First-principles data

Task: estimate the r²SCAN+U result for BaCoOsO₆ [P312].
Answer: 298 K rms displacement ⟨u_c²⟩^(1/2) of barium atoms 0.082 Å, rms vibrational amplitude of barium in a direction perpendicular to c at 298 K 0.108 Å, 298 K rms displacement ⟨u_c²⟩^(1/2) of cobalt atoms 0.086 Å, rms vibrational amplitude of cobalt in a direction perpendicular to c at 298 K 0.068 Å, 298 K rms displacement ⟨u_c²⟩^(1/2) of osmium atoms 0.083 Å and rms vibrational amplitude of osmium in a direction perpendicular to c at 298 K 0.066 Å

Task: estimate the r2SCAN result for BaNbVO₆ [P3].
Answer: 298 K rms displacement ⟨u_c²⟩^(1/2) of oxygen atoms 0.110 Å and rms vibrational amplitude of oxygen in a direction perpendicular to c at 298 K 0.105 Å

Task: estimate the r2SCAN result for ZnMnSe₂ [P3m1].
Answer: 298 K rms displacement ⟨u_c²⟩^(1/2) of zinc atoms 0.123 Å, rms vibrational amplitude of zinc in a direction perpendicular to c at 298 K 0.118 Å, 298 K rms displacement ⟨u_c²⟩^(1/2) of manganese atoms 0.117 Å, rms vibrational amplitude of manganese in a direction perpendicular to c at 298 K 0.128 Å, 298 K rms displacement ⟨u_c²⟩^(1/2) of selenium atoms 0.106 Å and rms vibrational amplitude of selenium in a direction perpendicular to c at 298 K 0.110 Å

Task: estimate the r2SCAN result for Cu2MgSiTeSe3 [Cm].
Answer: rms vibrational amplitude of Si in the a direction at 298 K 0.094 Å, b-axis RMS displacement of Si at 298 K 0.096 Å, 298 K rms displacement ⟨u_c²⟩^(1/2) of silicon atoms 0.093 Å, rms vibrational amplitude of Te in the a direction at 298 K 0.101 Å, b-axis RMS displacement of Te at 298 K 0.106 Å and 298 K rms displacement ⟨u_c²⟩^(1/2) of tellurium atoms 0.112 Å

Task: estimate the r2SCAN result for BaAg₂MnS₄ [I222].
Answer: rms vibrational amplitude of Ag in the a direction at 298 K 0.135 Å, b-axis RMS displacement of Ag at 298 K 0.137 Å, 298 K rms displacement ⟨u_c²⟩^(1/2) of silver atoms 0.202 Å, rms vibrational amplitude of Ba in the a direction at 298 K 0.132 Å, b-axis RMS displacement of Ba at 298 K 0.117 Å and 298 K rms displacement ⟨u_c²⟩^(1/2) of barium atoms 0.113 Å

Task: estimate the r2SCAN result for SrZnB₂O₅ [C2].
Answer: rms vibrational amplitude of B in the a direction at 298 K 0.082 Å, b-axis RMS displacement of B at 298 K 0.084 Å, 298 K rms displacement ⟨u_c²⟩^(1/2) of boron atoms 0.107 Å, rms vibrational amplitude of O in the a direction at 298 K 0.095 Å, b-axis RMS displacement of O at 298 K 0.096 Å and 298 K rms displacement ⟨u_c²⟩^(1/2) of oxygen atoms 0.128 Å

Task: estimate the r²SCAN+rVV10 result for BaIn2Se4 [I422].
Answer: 298 K rms displacement ⟨u_c²⟩^(1/2) of barium atoms 0.147 Å, rms vibrational amplitude of barium in a direction perpendicular to c at 298 K 0.110 Å, 298 K rms displacement ⟨u_c²⟩^(1/2) of indium atoms 0.095 Å, rms vibrational amplitude of indium in a direction perpendicular to c at 298 K 0.133 Å, 298 K rms displacement ⟨u_c²⟩^(1/2) of selenium atoms 0.121 Å and rms vibrational amplitude of selenium in a direction perpendicular to c at 298 K 0.122 Å

Task: estimate the r²SCAN+rVV10 result for CdGaSbS [R3m].
Answer: 298 K rms displacement ⟨u_c²⟩^(1/2) of sulfur atoms 0.108 Å and rms vibrational amplitude of sulfur in a direction perpendicular to c at 298 K 0.114 Å

Q: What does r2SCAN give for PbYCuS3 [Pnma]?
A: The rms vibrational amplitude of Pb in the a direction at 298 K is 0.198 Å, the b-axis RMS displacement of Pb at 298 K is 0.173 Å, the 298 K rms displacement ⟨u_c²⟩^(1/2) of lead atoms is 0.132 Å, the rms vibrational amplitude of Y in the a direction at 298 K is 0.084 Å, the b-axis RMS displacement of Y at 298 K is 0.078 Å and the 298 K rms displacement ⟨u_c²⟩^(1/2) of yttrium atoms is 0.101 Å.

Task: estimate the r2SCAN result for AgMnIn4S8 [R3m].
Answer: 298 K rms displacement ⟨u_c²⟩^(1/2) of sulfur atoms 0.106 Å and rms vibrational amplitude of sulfur in a direction perpendicular to c at 298 K 0.108 Å

Task: estimate the r²SCAN+U result for AgCoRhF₆ [P312].
Answer: 298 K rms displacement ⟨u_c²⟩^(1/2) of silver atoms 0.107 Å, rms vibrational amplitude of silver in a direction perpendicular to c at 298 K 0.125 Å, 298 K rms displacement ⟨u_c²⟩^(1/2) of cobalt atoms 0.140 Å, rms vibrational amplitude of cobalt in a direction perpendicular to c at 298 K 0.096 Å, 298 K rms displacement ⟨u_c²⟩^(1/2) of rhodium atoms 0.120 Å and rms vibrational amplitude of rhodium in a direction perpendicular to c at 298 K 0.091 Å

Q: What does r2SCAN give for Ag6SbAsS6 [R3]?
A: The 298 K rms displacement ⟨u_c²⟩^(1/2) of silver atoms is 0.243 Å, the rms vibrational amplitude of silver in a direction perpendicular to c at 298 K is 0.241 Å, the 298 K rms displacement ⟨u_c²⟩^(1/2) of antimony atoms is 0.142 Å, the rms vibrational amplitude of antimony in a direction perpendicular to c at 298 K is 0.143 Å, the 298 K rms displacement ⟨u_c²⟩^(1/2) of arsenic atoms is 0.135 Å and the rms vibrational amplitude of arsenic in a direction perpendicular to c at 298 K is 0.142 Å.

Q: What does r²SCAN+rVV10 give for MnIn2Se3S [P1]?
A: The rms vibrational amplitude of Mn in the a direction at 298 K is 0.126 Å, the b-axis RMS displacement of Mn at 298 K is 0.123 Å, the 298 K rms displacement ⟨u_c²⟩^(1/2) of manganese atoms is 0.128 Å, the rms vibrational amplitude of In in the a direction at 298 K is 0.124 Å, the b-axis RMS displacement of In at 298 K is 0.125 Å and the 298 K rms displacement ⟨u_c²⟩^(1/2) of indium atoms is 0.119 Å.

Q: What does r2SCAN give for Zn₄MnSe₅ [Cm]?
A: The rms vibrational amplitude of Zn in the a direction at 298 K is 0.116 Å, the b-axis RMS displacement of Zn at 298 K is 0.116 Å, the 298 K rms displacement ⟨u_c²⟩^(1/2) of zinc atoms is 0.116 Å, the rms vibrational amplitude of Mn in the a direction at 298 K is 0.116 Å, the b-axis RMS displacement of Mn at 298 K is 0.125 Å and the 298 K rms displacement ⟨u_c²⟩^(1/2) of manganese atoms is 0.116 Å.

Q: What does r²SCAN+rVV10 give for NbOF3 [Aem2]?
A: The rms vibrational amplitude of Nb in the a direction at 298 K is 0.067 Å, the b-axis RMS displacement of Nb at 298 K is 0.095 Å, the 298 K rms displacement ⟨u_c²⟩^(1/2) of niobium atoms is 0.066 Å, the rms vibrational amplitude of O in the a direction at 298 K is 0.094 Å, the b-axis RMS displacement of O at 298 K is 0.130 Å and the 298 K rms displacement ⟨u_c²⟩^(1/2) of oxygen atoms is 0.086 Å.

Q: What does r2SCAN give for copper aluminum selenide (CuAlSe₂) [R3m]?
A: The 298 K rms displacement ⟨u_c²⟩^(1/2) of copper atoms is 0.204 Å, the rms vibrational amplitude of copper in a direction perpendicular to c at 298 K is 0.135 Å, the 298 K rms displacement ⟨u_c²⟩^(1/2) of aluminum atoms is 0.108 Å, the rms vibrational amplitude of aluminum in a direction perpendicular to c at 298 K is 0.103 Å, the 298 K rms displacement ⟨u_c²⟩^(1/2) of selenium atoms is 0.103 Å and the rms vibrational amplitude of selenium in a direction perpendicular to c at 298 K is 0.107 Å.

Task: estimate the r2SCAN result for orthorhombic yttrium molybdate [Pbcn].
Answer: rms vibrational amplitude of Y in the a direction at 298 K 0.112 Å, b-axis RMS displacement of Y at 298 K 0.104 Å, 298 K rms displacement ⟨u_c²⟩^(1/2) of yttrium atoms 0.105 Å, rms vibrational amplitude of Mo in the a direction at 298 K 0.118 Å, b-axis RMS displacement of Mo at 298 K 0.117 Å and 298 K rms displacement ⟨u_c²⟩^(1/2) of molybdenum atoms 0.113 Å

Task: estimate the r2SCAN result for SrWON₂ [Pca2₁].
Answer: rms vibrational amplitude of O in the a direction at 298 K 0.086 Å, b-axis RMS displacement of O at 298 K 0.077 Å, 298 K rms displacement ⟨u_c²⟩^(1/2) of oxygen atoms 0.099 Å, rms vibrational amplitude of N in the a direction at 298 K 0.080 Å, b-axis RMS displacement of N at 298 K 0.081 Å and 298 K rms displacement ⟨u_c²⟩^(1/2) of nitrogen atoms 0.082 Å

Task: estimate the r2SCAN result for Cu2CdSiSe2S2 [C2].
Answer: rms vibrational amplitude of Si in the a direction at 298 K 0.086 Å, b-axis RMS displacement of Si at 298 K 0.088 Å, 298 K rms displacement ⟨u_c²⟩^(1/2) of silicon atoms 0.088 Å, rms vibrational amplitude of Se in the a direction at 298 K 0.104 Å, b-axis RMS displacement of Se at 298 K 0.099 Å and 298 K rms displacement ⟨u_c²⟩^(1/2) of selenium atoms 0.097 Å

Q: What does r2SCAN give for Ag2GaBS4 [I-4]?
A: The 298 K rms displacement ⟨u_c²⟩^(1/2) of silver atoms is 0.158 Å, the rms vibrational amplitude of silver in a direction perpendicular to c at 298 K is 0.150 Å, the 298 K rms displacement ⟨u_c²⟩^(1/2) of gallium atoms is 0.096 Å, the rms vibrational amplitude of gallium in a direction perpendicular to c at 298 K is 0.096 Å, the 298 K rms displacement ⟨u_c²⟩^(1/2) of boron atoms is 0.094 Å and the rms vibrational amplitude of boron in a direction perpendicular to c at 298 K is 0.092 Å.

Task: estimate the r2SCAN result for AgAlSiS₄ [I-4].
Answer: 298 K rms displacement ⟨u_c²⟩^(1/2) of sulfur atoms 0.117 Å and rms vibrational amplitude of sulfur in a direction perpendicular to c at 298 K 0.105 Å

Q: What does r2SCAN give for RbCuGaF₆ [C2]?
A: The rms vibrational amplitude of Rb in the a direction at 298 K is 0.154 Å, the b-axis RMS displacement of Rb at 298 K is 0.157 Å, the 298 K rms displacement ⟨u_c²⟩^(1/2) of rubidium atoms is 0.116 Å, the rms vibrational amplitude of Cu in the a direction at 298 K is 0.115 Å, the b-axis RMS displacement of Cu at 298 K is 0.103 Å and the 298 K rms displacement ⟨u_c²⟩^(1/2) of copper atoms is 0.138 Å.

Task: estimate the r2SCAN result for Zn₂MnSe₃ [Cc].
Answer: rms vibrational amplitude of Se in the a direction at 298 K 0.103 Å, b-axis RMS displacement of Se at 298 K 0.103 Å and 298 K rms displacement ⟨u_c²⟩^(1/2) of selenium atoms 0.104 Å

Task: estimate the r2SCAN result for ZnTiNb₂O₈ [P2].
Answer: rms vibrational amplitude of Zn in the a direction at 298 K 0.085 Å, b-axis RMS displacement of Zn at 298 K 0.108 Å, 298 K rms displacement ⟨u_c²⟩^(1/2) of zinc atoms 0.073 Å, rms vibrational amplitude of Ti in the a direction at 298 K 0.082 Å, b-axis RMS displacement of Ti at 298 K 0.076 Å and 298 K rms displacement ⟨u_c²⟩^(1/2) of titanium atoms 0.069 Å

Task: estimate the r²SCAN+rVV10 result for C₂H₆N₄O₄PRb [Fdd2].
Answer: rms vibrational amplitude of N in the a direction at 298 K 0.137 Å, b-axis RMS displacement of N at 298 K 0.110 Å, 298 K rms displacement ⟨u_c²⟩^(1/2) of nitrogen atoms 0.156 Å, rms vibrational amplitude of H in the a direction at 298 K 0.179 Å, b-axis RMS displacement of H at 298 K 0.152 Å and 298 K rms displacement ⟨u_c²⟩^(1/2) of hydrogen atoms 0.199 Å